Within r2SCAN, As1 Mo2 P1 (P-6m2) is found to have a DOS within ~0.4 eV of E_F of 0.420 states/eV per atom.